formula, symmetry, functional, volume-normalized absorption cross section of a small nanosphere in water (400–700 nm) [μm²/μm³], volume-normalized absorption cross section of a small nanosphere in water (700–1350 nm) [μm²/μm³]
Zr₄AlC₂S, "P6̄m2, No. 187", r2SCAN, 16, 5.9
TaNb2Pd, Cmmm, r2SCAN, 13, 3.3
Ca₂Pt₄InGe₃, "P4̄m2, No. 115", r2SCAN, 29, 5.8
TiOs₃Be₈, "P3m1, No. 156", r2SCAN, 11, 4.4
C40 tantalum disilicide, -, r2SCAN, 6.5, 3.4
Hf₂NbAl, "P4/mmm, No. 123", r2SCAN, 13, 4.4
ZrTiTa2, F-43m, r2SCAN, 17, 5.1
MgCu₄Sb₂, "P4₂/mnm, No. 136", r2SCAN, 13, 4.0
Zr₂Pd₂Ga₃, "C2/m, No. 12", r2SCAN, 16, 5.1
Pd (palladium), "R3̄m, No. 166", r2SCAN, 15, 3.2
HfPd₆Sn, "P4/mmm, No. 123", r2SCAN, 11, 2.9
SrCu2Si, R-3m, r2SCAN, 28, 5.5
SrNi₃Zn₉, "C2/m, No. 12", r2SCAN, 15, 4.6
MgZn, "Cmcm, No. 63", r2SCAN, 6.4, 2.7
NbPtGa₂, "P4/mmm, No. 123", r2SCAN, 13, 5.2
ZrTiMo, "Imma, No. 74", r2SCAN, 10, 4.0
Sr₅Ga₉, "R3̄m, No. 166", r2SCAN, 15, 4.7
SrZn₂GeSi, "I4mm, No. 107", r2SCAN, 9.6, 4.6
ZrSbS₄, "C2/m, No. 12", r2SCAN+rVV10, 10, 5.1
BaLaIn₂Sn₂, "P3̄m1, No. 164", r2SCAN, 12, 4.5
Ca₅Pt₂Au₂, "Cmce, No. 64", r2SCAN, 32, 7.2
ScPdPt, "P6₃/mmc, No. 194", r2SCAN, 14, 5.8
MnCoNiZn, "F4̄3m, No. 216", r2SCAN, 14, 5.9
Rh4Zn2GaSi, P4/mmm, r2SCAN, 15, 6.1
Y₂MgIn, "P4/mmm, No. 123", r2SCAN, 17, 4.3
Sr₂Pt₄Zn₃Ge, "P4̄m2, No. 115", r2SCAN, 23, 4.8
Zr₄GeAs, "P4/mcc, No. 124", r2SCAN, 14, 4.5
Mo2Rh3Zn, P4/mmm, r2SCAN, 8.6, 3.3
Mg₅AgGa₂, "Pbam, No. 55", r2SCAN, 7.9, 2.2
LaNi₃Pt₂, "Cmmm, No. 65", r2SCAN, 15, 4.0
LaZnIn2, Cmcm, r2SCAN, 12, 3.9
HfNiCuAl, P63mc, r2SCAN, 11, 7.5